DFT results

formula, space group, case, theory, cell volume per atom [Å3/atom]
Cd5Zn2Se7, "R3m, #160", biaxially strained by +0.5% in the (0001) plane, r2SCAN meta-GGA, 27